Computed values

free-standing (100) slab of polar orthorhombic (Pca21) HfO$_2$ with 6 cation layers, polar axis c, 1×2 cell, bare, doped with 2 N for O and 1 O vacancy per 51 Å² cell, dopants in the outermost cation layer / one-shot HSE06 on r2SCAN+rVV10 orbitals and geometries (remark: not checked against measurements; the doped film is only metastable) / solution energy with NH$_3$ consumed and H$_2$O released: 2.586 eV per N
free-standing (101) slab of tetragonal (P42/nmc) Hf$_{0.5}$Zr$_{0.5}$O$_2$ with 6 cation layers, indexed on a 3.6 × 3.6 × 5.2 Å cell, Hf and Zr in alternate planes, bare, doped with 2 N for O and 1 O vacancy per 45 Å² cell, dopants in the middle layers / PBEsol on r2SCAN+rVV10 geometries (remark: not checked against measurements; the doped film is only metastable) / solution energy with NH$_3$ consumed and H$_2$O released: 2.649 eV per N / doping-induced change in vacuum-level offset (absolute value): 0.46 eV
free-standing ($\bar{1}$11) slab of monoclinic (P21/c) ZrO$_2$ with 6 cation layers, bare, doped with 2 N for O and 1 O vacancy per 44 Å² cell, dopants in the second cation layer / LDA on r2SCAN+rVV10 geometries (remark: not checked against measurements) / solution energy with NH$_3$ consumed and H$_2$O released: 3.007 eV per N / dopant-induced shift in the vacuum-level step ΔE$_{vac}$ (dopant side minus far side): 0.26 eV